Calculated properties

SG4 gives a (11-20)-oriented hexagonal InNiNb4C2 surface in P-6m2, hexagonal (4.7 Å film) (remark: doubtful: it includes the strain energy of another functional's geometry) a surface energy γ of 2.63 J/m^2. SevenNet-0 (machine-learned potential) gives a (010)-oriented monoclinic ThK4O4 surface in C2/m, monoclinic (5.6 Å film) a surface energy γ of 0.60 J/m^2. HSE06 hybrid DFT gives a (11-20)-oriented trigonal Ga2Ir2LaSr surface in P-3m1, trigonal (8.6 Å film) (remark: doubtful: it includes the strain energy of another functional's geometry) a surface energy γ of 1.00 J/m^2. r2SCAN meta-GGA gives the (11-20) surface of NiSnBi in R-3m (6.4 Å film) a surface energy γ of 0.71 J/m^2. DFT (PBEsol) predicts that a (110)-oriented tetragonal Ga2SiSe surface in I-42d, tetragonal (4.0 Å film) has a surface energy γ of 0.57 J/m^2. HSE12 predicts that a (110)-oriented tetragonal NiPd2Pt2Fe5 surface in P4mm, tetragonal (5.6 Å film) (remark: doubtful: it includes the strain energy of another functional's geometry) has a surface energy γ of 1.68 J/m^2. PET-OMAD-S (machine-learned potential) predicts that a (100)-oriented tetragonal Zn4BeS5 surface in I-4m2, tetragonal (5.6 Å film) has a surface energy γ of 0.58 J/m^2. HSE06 hybrid DFT predicts that the (110) surface of Co3In2O8 in C2/m (9.9 Å film) (remark: doubtful: it includes the strain energy of another functional's geometry) has a surface energy γ of 1.10 J/m^2. r2SCAN meta-GGA gives a (010)-oriented orthorhombic CdS surface in Pmmn, orthorhombic (6.4 Å film) a surface energy γ of 0.33 J/m^2. SG4 gives a (010)-oriented triclinic Cu13Pt2 surface in P-1, triclinic (10.7 Å film) (remark: doubtful: it includes the strain energy of another functional's geometry) a surface energy γ of 2.16 J/m^2. r²SCAN-L predicts that the (001) surface of Ti4NiAl7 in Immm (18.0 Å film) (remark: doubtful: it includes the strain energy of another functional's geometry) has a surface energy γ of 1.72 J/m^2. SevenNet-l3i5 (machine-learned potential) gives a (10-10)-oriented hexagonal AlCo3Hf2 surface in P6_3/mmc, hexagonal (4.3 Å film) a surface energy γ of 2.21 J/m^2.